{"compound": "MoSi₂", "space_group": "I4/mmm, tetragonal", "system": "freestanding (001) thin film (t = 0.78 nm), conduction along [010] at 300 K, partitioned by atomic-sphere projection weights, slab of 6 atomic layers cleaved to leave Si 1.29 Å above the underlying Mo plane on each face, ordered array of 9.7 F adatoms per nm² on the upper face", "method": "DFT-r2SCAN", "proportion of the total ballistic conductance G_bal in the fluorine adlayer [%]": 2.0, "relative contribution of atomic layer 1 from the top (silicon) to the ballistic conductance [%]": 3.3, "relative contribution of atomic layer 2 from the top (molybdenum) to the ballistic conductance [%]": 41.5, "relative contribution of atomic layer 3 from the top (silicon) to the ballistic conductance [%]": 2.3, "relative contribution of atomic layer 4 from the top (silicon) to the ballistic conductance [%]": 1.4, "relative contribution of atomic layer 5 from the top (molybdenum) to the ballistic conductance [%]": 40.3}
{"compound": "TaP", "space_group": "I41md", "system": "free-standing 1.09 nm thick (112) film, 10 atomic layers, unlike faces with the top one Ta-terminated, 300 K, current along [1-10], by projection on atomic spheres", "method": "DFT-r2SCAN", "remark": "magnetic here, unlike the bulk, perhaps spuriously; functionals differ widely on its moments", "relative contribution of atomic layer 7 from the top (tantalum) to the ballistic conductance [%]": 10.1, "relative contribution of atomic layer 8 from the top (phosphorus) to the ballistic conductance [%]": 0.8, "relative contribution of atomic layer 9 from the top (tantalum) to the ballistic conductance [%]": 26.0, "relative contribution of atomic layer 10 from the top (phosphorus) to the ballistic conductance [%]": 2.3}
{"compound": "Rh", "space_group": "Fm-3m, cubic", "system": "freestanding (100) thin film (t = 1.71 nm), 9 atomic layers thick, [011] transport at 300 K, states projected onto atom-centered spheres", "method": "DFT-r2SCAN", "relative contribution of atomic layer 1 from the top to the ballistic conductance [%]": 12.4, "relative contribution of atomic layer 2 from the top to the ballistic conductance [%]": 11.8, "relative contribution of atomic layer 3 from the top to the ballistic conductance [%]": 10.0, "relative contribution of atomic layer 4 from the top to the ballistic conductance [%]": 10.6, "relative contribution of atomic layer 5 from the top to the ballistic conductance [%]": 10.4}
{"compound": "MoP", "space_group": "P-6m2, hexagonal", "system": "freestanding (0001) thin film (t = 1.11 nm), 7-atomic-layer slab, Mo termination on both surfaces, ordered O overlayer adsorbed on the upper one at a coverage of 5.5 atoms/nm², 300 K, current ∥ [11-20], atomic-sphere projection", "method": "DFT-r2SCAN", "proportion of the total ballistic conductance G_bal in the oxygen adlayer [%]": 0.9, "relative contribution of atomic layer 1 from the top (molybdenum) to the ballistic conductance [%]": 22.7, "relative contribution of atomic layer 2 from the top (phosphorus) to the ballistic conductance [%]": 0.7, "relative contribution of atomic layer 3 from the top (molybdenum) to the ballistic conductance [%]": 22.5, "relative contribution of atomic layer 4 from the top (phosphorus) to the ballistic conductance [%]": 1.1, "relative contribution of atomic layer 5 from the top (molybdenum) to the ballistic conductance [%]": 24.3}
{"compound": "Al₃Sc", "space_group": "Pm-3m, cubic", "system": "freestanding (100) thin film (t = 3.06 nm), thickness 15 atomic layers, two Al-terminated surfaces, T = 300 K, I ∥ [010], resolved by atomic-sphere weights", "method": "DFT-r2SCAN", "relative contribution of atomic layer 1 from the top (aluminum) to the ballistic conductance [%]": 4.0, "ballistic conductance projected onto layer 2 from the top (Al + Sc), normalized to the total [%]": 10.3, "relative contribution of atomic layer 3 from the top (aluminum) to the ballistic conductance [%]": 2.6, "ballistic conductance projected onto layer 4 from the top (Al + Sc), normalized to the total [%]": 10.1, "relative contribution of atomic layer 5 from the top (aluminum) to the ballistic conductance [%]": 3.1, "ballistic conductance projected onto layer 6 from the top (Al + Sc), normalized to the total [%]": 11.2}
{"compound": "NiAl", "space_group": "Pm-3m, cubic", "system": "isolated [110] wire in vacuum, 1.15 nm in diameter,, periodic Al₁₈Ni₁₈ cell of 36 atoms, current parallel to the wire at 300 K, weighted by atomic-sphere projections", "method": "DFT-r2SCAN", "remark": "magnetic here, unlike the bulk, perhaps spuriously; functionals differ widely on its moments; its moments gain little, and may vanish with more k-points", "ballistic conductance fraction at undercoordinated sites [%]": 68.0}
{"compound": "NiSi", "space_group": "Pnma", "system": "free-standing 0.84 nm thick (001) film, 12 atomic layers, both faces Si-terminated and cut 0.59 Å above the next Ni layer, with 5.9 O atoms/nm² adsorbed in an ordered layer on the top face, 300 K, current along [010], by projection on atomic spheres", "method": "DFT-r2SCAN", "proportion of the total ballistic conductance G_bal in the oxygen adlayer [%]": 2.0, "relative contribution of atomic layer 1 from the top (silicon) to the ballistic conductance [%]": 1.8, "relative contribution of atomic layer 2 from the top (nickel) to the ballistic conductance [%]": 10.1, "relative contribution of atomic layer 3 from the top (nickel) to the ballistic conductance [%]": 9.4, "relative contribution of atomic layer 4 from the top (silicon) to the ballistic conductance [%]": 2.3, "relative contribution of atomic layer 5 from the top (silicon) to the ballistic conductance [%]": 3.0}
{"compound": "Ag", "space_group": "Fm-3m, cubic", "system": "freestanding (111) thin film (t = 1.19 nm), 5 atomic layers thick, [10-1] transport at 300 K, states projected onto atom-centered spheres", "method": "DFT-r2SCAN", "relative contribution of atomic layer 1 from the top to the ballistic conductance [%]": 20.1, "relative contribution of atomic layer 2 from the top to the ballistic conductance [%]": 19.8, "relative contribution of atomic layer 3 from the top to the ballistic conductance [%]": 20.2}
{"compound": "Cu", "space_group": "Fm-3m", "system": "free-standing 1.27 nm diameter [111] nanowire, 69 atoms per repeat, 300 K, current along the wire, by projection on atomic spheres", "method": "DFT-r2SCAN", "ballistic conductance fraction at undercoordinated sites [%]": 58.0}
{"compound": "RhAl", "space_group": "Pm-3m, cubic", "system": "freestanding (100) thin film (t = 0.74 nm), thickness 5 atomic layers, two Al-terminated surfaces, T = 300 K, I ∥ [010], resolved by atomic-sphere weights", "method": "DFT-r2SCAN", "remark": "magnetic here, unlike the bulk, perhaps spuriously; functionals differ widely on its moments", "relative contribution of atomic layer 1 from the top (aluminum) to the ballistic conductance [%]": 8.6, "relative contribution of atomic layer 2 from the top (rhodium) to the ballistic conductance [%]": 40.3, "relative contribution of atomic layer 3 from the top (aluminum) to the ballistic conductance [%]": 2.3}
{"compound": "Ir", "space_group": "Fm-3m, cubic", "system": "freestanding (110) thin film (t = 1.09 nm), 8 atomic layers thick, top surface covered by an ordered chlorine overlayer at 9.5 atoms nm⁻², T = 300 K, current ∥ [1-10], from atomic-sphere projections", "method": "DFT-r2SCAN", "remark": "magnetic here, unlike the bulk, perhaps spuriously; functionals differ widely on its moments; the adsorbed atoms are so close that they probably repel and overlap", "proportion of the total ballistic conductance G_bal in the chlorine adlayer [%]": 3.0, "relative contribution of atomic layer 1 from the top to the ballistic conductance [%]": 14.7, "relative contribution of atomic layer 2 from the top to the ballistic conductance [%]": 14.0, "relative contribution of atomic layer 3 from the top to the ballistic conductance [%]": 8.8, "relative contribution of atomic layer 4 from the top to the ballistic conductance [%]": 10.4, "relative contribution of atomic layer 5 from the top to the ballistic conductance [%]": 11.3}
{"compound": "TiN", "space_group": "Fm-3m, cubic", "system": "freestanding (100) thin film (t = 2.33 nm), 11 atomic layers thick, [011] transport at 300 K, states projected onto atom-centered spheres", "method": "DFT-r2SCAN", "ballistic conductance projected onto layer 1 from the top (Ti + N), normalized to the total [%]": 8.7, "ballistic conductance projected onto layer 2 from the top (Ti + N), normalized to the total [%]": 10.1, "ballistic conductance projected onto layer 3 from the top (Ti + N), normalized to the total [%]": 8.7, "ballistic conductance projected onto layer 4 from the top (Ti + N), normalized to the total [%]": 8.9, "ballistic conductance projected onto layer 5 from the top (Ti + N), normalized to the total [%]": 9.2, "ballistic conductance projected onto layer 6 from the top (Ti + N), normalized to the total [%]": 8.8}